formula  symmetry  method  magnitude of the Al quadrupole coupling constant [MHz]  Al NQR frequency ν_NQR (highest line) [MHz]  Vzz(Ge) [×10²¹ V/m²]  Ge-site field-gradient asymmetry parameter  magnitude of the Ge quadrupole coupling constant [MHz]  Ge NQR frequency ν_NQR (highest line) [MHz]
monoclinic Sr₂Al₂Ge₂P  C2/m  r²SCAN  1.58  0.427  7.99  0.11  37.9  6.31